HSE06 on r2SCAN geometries predicts that an O atom (bonded to 1 In, 1 Ga and 2 Zn at 1.89 to 2.16 Å) in InGaZnO₄ quenched into the amorphous state at 3 K ps⁻¹ (pristine structure from quench run 4) (remark: such values missed their lab check; a learned potential made the glass) has a ¹⁷O quadrupole coupling constant (C_Q) of -2.72 MHz.